With PBEsol ΔSCF on r2SCAN+rVV10 geometries, we obtain for a surface Si atom (bonded to 3 Si, and to C of the adsorbate; 1.1 Å below the adsorbate-free surface's top heavy atom; one of 2 alike) beside reacted InMe3 (split into CH3In (on Si) and 2 × CH3 (on Si)) on adsorbate-free Si(111) (2×2) surface with adatoms and rest atoms (adsorbate coverage of 0.65 per nm²) (remark: its lab check passed, but had no case like this; the real surface's full reconstruction is left out; other products may be lower) a Si 2p3/2 core ionization energy (relative to the vacuum level of the surface with no adsorbate, calibrated using one experimental peak) of 104.27 eV and a XPS chemical shift of Si 2p3/2 from the substrate component of 0.05 eV.
Calculations on a Si atom (in Cl2Si; bonded to 2 Cl, and to 2 O of the surface) of the adsorbed product of the step SiCl3* → SiCl2* + Cl* (earlier: Si2Cl6 dissociates at its bond to SiCl3; SiCl3 = trichlorosilyl) on pristine wurtzite ZnO(10-10) (adsorbate coverage of 0.75 per nm²) with PBEsol ΔSCF on r2SCAN+rVV10 geometries (remark: its lab check passed, but had no case like this; the product may have lower forms) yield a Si 2p3/2 core ionization energy (relative to the vacuum level of the surface with no adsorbate, calibrated using one experimental peak) of 107.79 eV.